DFT results

Calculations on the aqueous cleavage of the Hf-N bond of Hf(NH2)3-NHHf(NH2)3 (a cluster model of a nitrogen-rich nitride of Hf) by HF (3 additional explicit water molecules, 1 M etchant, pathway in which the metal first binds the incoming group) with ωB97M-V/C-PCM//B3LYP-D4 (remark: this method missed its lab check; the change with temperature is unreliable; the metal has fewer neighbors than in many solids, so may react far more easily than its film; the metal may hold too few waters; ωB97M-V's barriers on metals are below measured ones; forms with a further bridge, which can be much lower, were left out) yield a log10 k (Eyring, per bond, k in s⁻¹, 80 °C, 1 M etchant) of 4.4.